Compound & Symmetry & Method & Remark & Magnetic moment per atom [Bohr magnetons per atom] \\
\hline
Na4FeBi4As & I4/mmm, no. 139 & DFT (r2SCAN) & - & 0.00 \\
NaLiHg2Cl6 & Pmc21 & r²SCAN+rVV10 & - & 0.00 \\
Bi4NiCoO8 & P-1, no. 2 & r²SCAN+U & the magnetic order is undecided & 0.00 \\
Sr7Cr2O11 & I4/mmm, no. 139 & r²SCAN+U & - & 0.00 \\
copper germanium selenide & Cc, no. 9 & hybrid DFT (HSE06) & - & 0.00 \\
TiVF6 & Fm-3m, no. 225 & DFT (r2SCAN) & - & 0.00 \\
SrEuAs2 & P63/mmc, no. 194 & DFT (r2SCAN) & - & 0.00 \\
hafnium germanate & Cmcm, no. 63 & DFT (PBE) & - & 0.00 \\